Y3MgAlS7 (P63); r²SCAN; VB1–VB2 splitting 0.00 eV